Calculated properties

At the detailed balance with unit sticking on optB88-vdW//rev-vdW-DF2 level, NbI5 on the Si-terminated (10-12) surface of NbSi2 (remark: the same calculation in rev-vdW-DF2 missed its lab check on binding energies; some starts fell apart, so it may be short-lived) shows a log10 k_des(200 °C) in s⁻¹ of -16.3, a log10 k_des(300 °C) in s⁻¹ of -10.4 and a log10 k_des(400 °C) in s⁻¹ of -6.2. At the r2SCAN meta-GGA level, an In atom (bonded to 5 O and 1 H; to 6 O without the defect; 2.06 Å from the defect) at an O vacancy holding one H (charge -1; as H on metal; the missing O was bonded to 2 In and 2 Zn; nearest metals Zn at 1.8 Å, In at 2.1 Å, Zn at 2.1 Å, In at 2.4 Å and Ga at 3.3 Å) in amorphous InGaZnO4 (cooled at 270 K/ps) (remark: not checked against measurements; a learned potential made the glass; it may ionize in a larger cell; metals trap two of the electrons, and in HSE06 such forms are almost never as stable as charge +1; without the cell's charged background, about 0.2 eV higher per unit of positive charge; with the core hole its sign may differ) shows an initial-state ΔBE(In 1s) vs. the In mean in the defect-free film of 0.07 eV and an initial-state indium 1s core-electron binding energy minus that of the same atom without the defect of 0.43 eV. According to HSE06 (relaxed in HSE06) + transition-state theory with r2SCAN prefactors, an O vacancy in amorphous In-Ga oxide (In:Ga = 1:5) (180-atom sample no. 7) (remark: a learned potential made the glass; not checked against measurements) has a lg(D / cm² s⁻¹) at 100 °C for q = +2 of -19.5, a lg(D / cm² s⁻¹) at 200 °C for q = +2 of -16.0, a lg(D / cm² s⁻¹) at 300 °C for q = +2 of -13.7 and a lg(D / cm² s⁻¹) at 400 °C for q = +2 of -12.2. At the r2SCAN-D4//ωB97X-D3(BJ) level, the gas-phase dissociative ionization e⁻ + TaCl5(PMe3) → TaCl5⁺ + PMe3 + 2 e⁻ (remark: not checked against measurements) shows a reaction threshold energy from thermochemistry at 0 K of 11.45 eV. According to HSE06//r2SCAN+rVV10, GaN(0001) after 3.8 HCl per nm² adsorb on a surface having three Ga–OH and one Ga–H2O per four top-layer Ga atoms (1.05 nm² cell) (remark: a rebuilt layer, which a real surface needn't reach; the polar slab has an unscreened field; the starting surface has a lower form) has an E_HOMO of the slab's top half (vs. vacuum level) of -8.53 eV and a LUMO energy of the top half of the slab with respect to the vacuum level of -4.44 eV. According to r2SCAN+rVV10//rev-vdW-DF2, SiClI2(ads) on the mixed Si–Ti termination of C54-TiSi2(131) (unit cell edges a < b < c) (remark: the same calculation in rev-vdW-DF2 missed its lab check; some starts fell apart, so it may be short-lived) has a formation energy (gas-phase reference states: HCl, SiH4, HI, H2) of -4.82 eV. According to PBEsol on r2SCAN geometries, aluminum diffusion by exchange with a vacancy in CoSi2 (cobalt disilicide) in Fm-3m (on Si's site, paired with a vacancy of Si, rich limits set by the pure elements or spontaneous vacancies, ignoring other compounds) (remark: the same calculation in r2SCAN missed its lab check; a structure wasn't relaxed in its final electronic state; a saddle isn't fully relaxed; an upper bound; diffusion in real samples may be far faster) has an activation energy for diffusion including vacancy formation in the cobalt-rich limit of 3.36 eV and an activation energy for diffusion including vacancy formation in the silicon-rich limit of 4.22 eV. At the r2SCAN+rVV10 level, the etch step (*O)(*Si)(*SiF)SiF + F(g) → (*Si)(*SiF)SiF2 + *O• (F• breaking the Si-O back bond, from the Si side; O inserted in one of its back bonds) on Si(100) 2×1 with both atoms of every dimer bearing one F (1.18 nm² cell) (remark: not checked against measurements; other bonds change too) shows a reaction energy from the separated reactants to the product of -2.97 eV and an energy change of reaction from isolated reactants to product, best site found of -3.00 eV.